DFT results

Calculations on neutral B_{i} in orthorhombic RuB2 (24-site supercell) with LAK yield a mean density of states in a window of roughly ±0.4 eV centred on E_F of 0.250 states/eV per atom. With HSE06@PBE, we obtain for SiGe3N4O2 (P1) a calculated widest band gap in the vicinity of the Fermi level of 4.782 eV and a calculated gap between the highest occupied and lowest unoccupied levels of 4.782 eV.